Q: What does r2SCAN+U give for GaAl2VO6 in R3?
A: The elastic constant (C11) is 426 GPa, the elastic constant (C12) is 191 GPa, the elastic constant (C13) is 133 GPa, the elastic constant (C33) is 395 GPa, the elastic constant (C44) is 106 GPa and the elastic constant (C14) is 15.0 GPa.